We ran PBE+D3(BJ) on monoclinic hafnium zirconium chloride HfZrCl8 (No. 3) and found that its volume per atom is 27 A^3/atom.